Computed values

When Fe_Ga + H near the interface of amorphous HfO2 on amorphous InGaZnO4 (2.9 Å into the amorphous InGaZnO4 from interface 1) is calculated with TASK (remark: one site in one model; shallow levels aren't counted), the stable defect charge at E_F − E_V = 0, with E_V that of a-InGaZnO4 is 2 e and the stable charge state with the Fermi level at the conduction band minimum of a-InGaZnO4 is 1 e.